Formula & Space group & Case & Theory & Remark & Result \\
\hline
monoclinic zirconium oxide & - & C at an interstitial site, M$_{tot}$ = 1 μ_B at q = +3, M$_{tot}$ = 0 μ_B at q = +2, metastable state at q = +3 & DD-r2SCAN & one charge is never the lowest (negative U) & ΔQ (+3/+2) 2.30 amu^½ Å; maximum atomic displacement between charge states +3 and +2 0.20 Å \\
MoO$_2$Cl$_2$ on OH/H-terminated GaN(10$\bar{1}$0), one OH per top Ga and one H per top N & - & 1.01 intact molecules per nm² & r2SCAN+rVV10 & - & adsorption-induced deformation energy of the surface 0.57 eV; adsorbate distortion energy 1.13 eV; adsorbate-surface interaction energy E$_{int}$ at the adsorbed geometry -3.38 eV; nonlocal correlation contribution to the adsorption energy (dispersion) -0.46 eV; zero-point vibrational energy difference upon adsorption 0.02 eV; maximum harmonic frequency of the adsorbate 1020 cm^-1 \\
amorphous Mo45Si30O25 & - & melt-quenched, atoms at rest & r2SCAN + Kubo-Greenwood on PBEsol geometries & this method missed its lab check on glasses; its elements have begun to separate, so it may depend on the cell's size; a learned potential made the glass & electrical resistivity in the T → 0 limit 297 μΩ cm \\
a-InGaO (In:Ga = 1:2) & - & O atom (bonded to 2 In and 1 Ga at 1.95 to 2.23 Å), defect-free quenched configuration #5 & LAK on r2SCAN geometries & such values missed their lab check; a learned potential made the glass & ¹⁷O quadrupolar coupling constant C_Q 3.65 MHz \\
Cr at the Σ3 (110) twist grain boundary in bcc Mo & - & substituting on the most open Mo site, one solute atom per 0.84 nm² & DFT-r2SCAN & this method missed its lab check & dopant or impurity segregation energy, bulk Mo substitutional site as zero (negative if trapped) 0.03 eV \\
Fe$_3$(CO)$_9$S$_2$ in solid form & - & molecular solid, space group: P$\bar{1}$, formula units per primitive cell: 2 & rev-vdW-DF2 & this method missed its lab check on differences between like compounds; melting and decomposition are ignored; this method overstates metal-organics' vapor pressures, on average over tenfold; a very soft mode may overstate the entropy and pressure; this functional's sublimation energies depend on the pseudopotentials & log10 vapour pressure (Pa) at 0 °C -1.4; log10 vapour pressure (Pa) at 25 °C 0.3; log10 vapour pressure (Pa) at 50 °C 1.7; log10 vapour pressure (Pa) at 100 °C 3.9; temperature at which the vapour pressure of the solid reaches 1 Torr 332 K \\
InGaZnO$_4$ (indium gallium zinc oxide) & P2/m, monoclinic & complex formed by substitutional Sn on the Ga site and a Zn antisite on the Ga site, Ga and Zn ordered in rows, charge +1, spin 1/2, about C1 symmetry, nucleus: O with 1 Ga at 1.94 Å and 2 Zn at 2.06 to 2.11 Å, with the most spin & DFT-HSE06 & - & net p-electron spin within the atom's projector augmented-wave sphere 0.648 electrons \\
clean Ru(0001) surface & - & band of the antisymmetric C-H stretch of CH3 bonded to N (2 modes per cell) at the reacting site before the step SiMe3* → SiMe2* + Me* (earlier: SiMe3(NMe2) dissociates at its bond to NMe2), supercell cross-section 1.0 nm² & DFT-PBEsol & not checked against measurements & I$_{IR}$ per cell (E ⊥ surface) 0.0 km/mol \\
gas-phase oxidative addition of H$_2$S to RhCl(CO)$_2$ to form RhH(SH)Cl(CO)$_2$ & - & - & ωB97M-V//ωB97X-D3(BJ) & this method missed its lab check on transition metals' reaction enthalpies & enthalpy change from reactants to products at 298 K -38.0 kJ/mol; reaction free energy ΔG at 100 °C and 1 bar 19.4 kJ/mol; reaction free energy ΔG at 200 °C and 1 bar 34.7 kJ/mol; reaction free energy ΔG at 300 °C and 1 bar 49.7 kJ/mol; reaction free energy ΔG at 400 °C and 1 bar 64.6 kJ/mol \\
bare Al(111) surface & - & ordered monolayer of the phosphonic acid C6H6F9O3P (R-PO(OH)2 → RPO3H* + ½ H2, R = 1H,1H,2H,2H-perfluorohexyl) & rev-vdW-DF2 & this kind of calculation missed its lab check & packing density with the lowest energy per molecule among 2.42, 2.9 and 3.63 3.63 molecules/nm² \\
gas-phase reaction Hf(MeCp)2(CH3)2 + cyclo[CH2SiH2CH2SiH2] → Hf(CH2SiH2CH2SiH2(cyclo[CHCHCHCHC(CH3)]))(MeCp)(CH3)2 & - & second reactant: a molecular model of a carbosilane ring of two Si; surface modeled: a low-k organosilicate & ωB97X-D3(BJ) & - & Hf–C distance in the product (broken bond) 5.22 Å; Mayer bond order of the broken Hf-C bond in the product 0.00; r_Hf–C (new bond, product geometry) 2.23 Å; Mayer bond order between the newly bonded Hf and C atoms in the product 0.92; r_Si–C (new bond, product geometry) 1.90 Å; Mayer bond order between the newly bonded Si and C atoms in the product 0.93 \\
4H-SiC(0001), with one OH on each top Si atom & - & O atom (bonded to C and Al; accepting 2 H bonds from O) of intact adsorbed AlMe2(OiPr), coverage 1.02 per nm² & PBEsol ΔSCF on r2SCAN+rVV10 geometries & not checked against measurements; an idealized termination & O 1s core-electron binding energy shift (ΔCEBE) from O bonded to both C and Al in an isolated (CH3)2AlOCH(CH3)2 molecule -0.64 eV \\
SiH$_3$Cl* → SiH$_3$* + Cl* on Ni/Si-terminated NiSi(111) with 1.9 EtCp/nm² preadsorbed & - & cell cross-section 1.54 nm^2 & harmonic transition-state theory on RPBE//rev-vdW-DF2 & an adsorbed state may be short-lived; the reactant is unbound in this method, so this means little & base-10 logarithm of the forward reaction rate constant in s⁻¹ at 200 °C 10.5; base-10 logarithm of the forward reaction rate constant in s⁻¹ at 300 °C 10.8; base-10 logarithm of the forward reaction rate constant in s⁻¹ at 400 °C 11.0 \\
thermal (plasma-free) ALD of W on W(110), WF$_6$ + NH$_3$ chemistry & - & doses: 10 Pa for 2 s then 100 Pa for 10 s, with 5 s purges & a mean-field microkinetic model on RPBE//rev-vdW-DF2 (worse than guessing on published processes) & this model missed its lab check; saturation is unsure, as dense layers rebuild the surface; no growth of W; that may be false, as this functional puts deposition too far uphill & net W GPC at 100 °C 0.00 atoms/nm²; net W GPC at 200 °C 0.00 atoms/nm²; net W GPC at 300 °C -0.040 atoms/nm² \\
Rh(CH$_2$CHCH$_2$)(CO)$_2$* → Rh(CO)$_2$* + CH$_2$CHCH$_2$* on Rh(111) precovered with 7.9 O atoms/nm² & - & cell cross-section 1.01 nm^2 & optB88-vdW//rev-vdW-DF2 & the same calculation in rev-vdW-DF2 missed its lab check on clean surfaces' barriers; the layer rearranges into a higher form than its reference, and a lower one may exist; the search may have missed a lower arrangement of the layer; DFT didn't follow the whole path & energy barrier for the surface reaction from the adsorbed initial state 1.83 eV; transition-state energy relative to the gas-phase reactant -0.24 eV; transition-state destabilisation relative to the clean surface, both energies referenced to the gas (positive = less stable) 2.40 eV \\
hydroxylated monoclinic-phase HfO$_2$ ($\bar{1}$11), OH site density 2.3 per nm² terminal plus 2.3 per nm² bridging & - & reaction O-H* + Ni(iPr-amd)2 → O-Ni(iPr-amd)* + HiPr-amd (first ligand exchange; iPr-amd = N,N'-diisopropylacetamidinato), periodic surface cell, 1.31 nm² & rev-vdW-DF2//r2SCAN+rVV10 & not checked against measurements; crowded by its periodic images & E$_{ads}$ before reaction (negative = bound) -1.32 eV \\
a 3-atom Au cluster on bare CoSi2(111), ending in a Si-Co-Si trilayer & - & unreacted with the surface & r2SCAN+rVV10 & this method missed its lab check & E(heaped or upright) − E(flat-lying) 0.97 eV \\
O diffusion along the Σ27 (115)[1-10] symmetric tilt grain boundary in fcc Cu & - & - & RPBE & the same calculation in r2SCAN missed its lab check & segregation energy, E$_{seg}$, with respect to the most stable bulk site in Cu (negative for attraction) -0.66 eV \\
MeOH adsorbed on hydroxylated α-Al2O3(0001), with 5.1 terminal OH and 5.1 bridging OH per nm² & - & 0.73 intact molecules per nm² & r2SCAN+rVV10 & not checked against measurements; a bond of the surface opens & adsorption energy (negative if bound) -1.14 eV \\
a-InGaO (In:Ga = 1:1) & - & O atom (of a hydroxyl; neighbours Ga at 1.89 Å (which has 4 O), In at 2.16 Å (5 O), In at 2.61 Å (6 O); H at 1.040 Å; 1.04 Å from the defect) at interstitial H (charge +1; as a hydroxyl; nearest metals Ga at 2.4 Å, Ga at 2.7 Å, In at 2.8 Å, In at 2.8 Å and In at 2.8 Å), 1 eV line broadening, absolute energy scale set by the measured peak of ZnO & r2SCAN with half a core hole & such values missed their lab check; a learned potential made the glass & E$_{onset}$ (O K-edge, σ = 0.25 Mb) 533.33 eV; center of mass of the O K-edge XAS spectrum between 528 and 548 eV 540.39 eV; oxygen K-edge absorption peak energy (1st of 2 peaks) 534.5 eV; O K-edge absorption peak energy (2nd of 2 peaks) 542.5 eV \\
Al$_3$Ni & Pnma, orthorhombic & off-center substitutional C at the Al site, the 8d Al site & PBEsol + defect scattering theory & not checked against measurements; another form has nearly the same energy & direction-averaged residual resistivity per atomic percent in the dilute limit 31.9 μΩ cm per at.% \\
amorphous In-Ga-Zn-O (In:Ga:Zn = 1:4:1) & - & Ga atom (bonded to 4 O and 1 H; to 4 O without the defect; 2.16 Å from the defect) at interstitial H (charge -1; as H on metal; nearest metals Ga at 1.8 Å, In at 1.9 Å, Ga at 2.2 Å, Ga at 3.2 Å and Ga at 3.3 Å) & DFT-r2SCAN & not checked against measurements; a learned potential made the glass; usually not the lowest form at this charge; includes a lasting rearrangement of the glass; without the cell's charged background, about 0.2 eV higher per unit of positive charge; with the core hole its sign may differ & ΔE$_B$(Ga 1s, initial state) with respect to the pristine-film Ga average 0.30 eV; Ga 1s BE shift (initial state only, same atom, defective minus pristine) 0.16 eV \\
Re (rhenium) & P6$_3$/mmc, hexagonal & (10$\bar{1}$1) facet, 16.8 Å slab, cut between atomic planes 1.75 Å apart, reconstructed in a cell of 5.24 × 5.51 Å at 105°, for the Re atom 0.03 Å below the outermost atom & DFT-r2SCAN & in r2SCAN the structure is unstable, or nearly so, even before it's strained & partial charge from Bader analysis -0.11 e; nearest-neighbour Re-Re distance 2.505 Å \\
Y$_2$O$_3$(111) (bixbyite, fluorinated, bridging F at 3.1 nm⁻²) & - & O atom (in C2H3O2; bonded to C, and to 2 Y of the surface) of reacted acetic acid (split into C2H3O2 (on Y) and H (on O)), adsorbed at a surface density of 0.52 × 10¹⁴ per cm² & r2SCAN+rVV10 & other products may be lower & bonded O–C distance 1.29 Å; shortest O–Y bond length to the surface 2.55 Å; distance from O to the farthest surface Y atom bonded to it 2.58 Å; height z (z = 0 at the top heavy atom of the adsorbate-free surface) 0.1 Å \\